At the transition-state theory on ωB97M-V//r2SCAN+rVV10 level, the reaction O-[C3H9Si]* + Hf(NMe2)4 → O-Hf(NMe2)3* + [C3H9Si]NMe2 (Hf(NMe2)4 = tetrakis(dimethylamido)hafnium) at a full inhibitor layer of (dimethylamino)trimethylsilane (bound by SiMe3(NMe2) → SiC3H9* + C2H6N*; 0.8 per nm²) on bare amorphous HfO2 surface (1.19 nm² supercell, gas pressure 10 Pa) (remark: not checked against measurements; one patch of a glass that a learned potential made; with estimated vibrations) shows an Arrhenius activation energy of the reaction from the adsorbed state at 250 °C of 1.41 eV, a log10 of the forward rate constant from the adsorbed state (s⁻¹) at 250 °C of -0.5, a log10(k_−1/s⁻¹) for the reverse step at 250 °C of -0.9 and a log10 of the reactive uptake coefficient at 250 °C of -4.3.
According to transition-state theory on HSE06-D3(BJ)//r2SCAN+rVV10, the reaction Co(C5H5)* + H2 → CoH* + CpH on O-Co(C5H5)*-modified a-SiO2 (4.1 OH per square nanometre), the chemisorbed product of O-H* + CoCp2 → O-Co(C5H5)* + CpH (1.45 nm² supercell, gas pressure 10 Pa) (remark: not checked against measurements; a spin crossing wasn't calculated; one patch of a glass that a learned potential made; the precursor's own reaction is doubtful; the slab has a lower form) has an Arrhenius activation energy of the reaction from the adsorbed state at 250 °C of 0.89 eV, a log10 of the forward rate constant from the adsorbed state (s⁻¹) at 250 °C of 3.5, a log10(k_−1/s⁻¹) for the reverse step at 250 °C of 10.4 and a log10(r_fwd / s⁻¹) per site at 250 °C, reverse reaction neglected of -8.1.
According to transition-state theory on r2SCAN+rVV10, the reaction N-H* + RuCp2 → N-Ru(C5H5)* + CpH (RuCp2 = bis(cyclopentadienyl)ruthenium) on TiN(111), with a full layer of NH in the places of the next N (0.93 nm² cell, gas at 10 Pa) (remark: this method missed its lab check on sticking probabilities) has an Arrhenius activation energy of the reaction from the adsorbed state at 250 °C of 3.02 eV, a log10 of the pre-exponential factor for the reaction from the adsorbed state in s⁻¹ at 250 °C of 13.6, a log10 of the forward rate constant from the adsorbed state (s⁻¹) at 250 °C of -15.4, a log10(k_−1/s⁻¹) for the reverse step at 250 °C of 7.5 and a log10 of the reactive uptake coefficient at 250 °C of -26.7.
According to transition-state theory on r2SCAN+rVV10, the reaction AlEt3 → C6H14Al* + H* (by C-H scission; AlEt3 = triethylaluminium) at a full inhibitor layer of butanethiol (bound by BuSH → C4H9S* + ½ H2; 6.1 per nm²) on clean (110) facet of W (1.48 nm² supercell, gas pressure 10 Pa) (remark: not checked against measurements; from a constrained structure, not a true saddle; with estimated vibrations) has an Arrhenius activation energy of the reaction from the adsorbed state at 250 °C of 3.52 eV, a log10 of the pre-exponential factor for the reaction from the adsorbed state in s⁻¹ at 250 °C of 10.1, a log10 of the forward rate constant from the adsorbed state (s⁻¹) at 250 °C of -23.8 and a log10 of the reactive uptake coefficient at 250 °C of -37.4.